HSE06 gives a gallium vacancy near the interface of SiO$_{2}$ with the (1$\bar{1}$00) surface of GaN (in the GaN, 0.6 Å away from interface 2, site bonded to 3 nitrogen and 1 oxygen atoms) (remark: one site in one model; a metastable level; a nearby site is lower; a lower state of another sort isn't counted; not converged with the cell's size; this method missed its lab check) a vertical charge transition level above the GaN VBM (charge -2 → -3) of 3.49 eV, an energy gained by relaxing the defect in charge state -3 from the geometry of charge state -2 of 0.78 eV, a vertical charge transition level above the GaN VBM (charge -3 → -2) of 2.04 eV, an energy gained by relaxing the defect in charge state -2 from the geometry of charge state -3 of 0.67 eV and a mass-weighted displacement ΔQ between charge states -2 and -3 of 2.2 amu^½ Å.

HSE06 gives Ga vacancy near the interface of coherently strained Al$_{0.25}$Ga$_{0.75}$N on GaN(0001) (depth 4.2 Å in Al$_{0.25}$Ga$_{0.75}$N from interface 1, GaN Ga-face (0001) contacting Al$_{0.25}$Ga$_{0.75}$N, bonded to 4 N) (remark: one site in one model; this method missed its lab check) a vertical charge transition level above the GaN VBM (charge 0 → -1) of 2.00 eV, an energy gained by relaxing the defect in charge state -1 from the geometry of charge state 0 of 0.59 eV, a vertical charge transition level above the GaN VBM (charge -1 → 0) of 0.87 eV, an energy gained by relaxing the defect in charge state 0 from the geometry of charge state -1 of 0.54 eV and a mass-weighted displacement ΔQ between charge states 0 and -1 of 2.0 amu^½ Å.

HSE06 predicts that V_N near the Al$_{2}$SiO$_{5}$/GaN(0001) interface (interface 2: N-polar GaN(000$\bar{1}$) against Al$_{2}$SiO$_{5}$, site 6.2 Å into GaN with 4 Ga neighbours) (remark: one site in one model; this method missed its lab check) has a vertical charge transition level above the GaN VBM (charge +1 → 0) of 3.73 eV, an energy gained by relaxing the defect in charge state 0 from the geometry of charge state +1 of 0.75 eV, a vertical charge transition level above the GaN VBM (charge 0 → +1) of 2.13 eV, an energy gained by relaxing the defect in charge state +1 from the geometry of charge state 0 of 0.85 eV and a mass-weighted displacement ΔQ between charge states +1 and 0 of 3.4 amu^½ Å.

HSE06 gives Ga vacancy near the interface of coherently strained Al$_{0.5}$Ga$_{0.5}$N on GaN(0001) (interface 1: Ga-polar GaN(0001) against Al$_{0.5}$Ga$_{0.5}$N, site 6.2 Å into GaN with 4 N neighbours) (remark: one site in one model; the defect moves or rebonds away from this site; this method missed its lab check) a vertical charge transition level above the GaN VBM (charge +4 → +3) of 1.23 eV, an energy gained by relaxing the defect in charge state +3 from the geometry of charge state +4 of 1.06 eV, a vertical charge transition level above the GaN VBM (charge +3 → +4) of -0.64 eV, an energy gained by relaxing the defect in charge state +4 from the geometry of charge state +3 of 0.82 eV and a mass-weighted displacement ΔQ between charge states +4 and +3 of 2.0 amu^½ Å.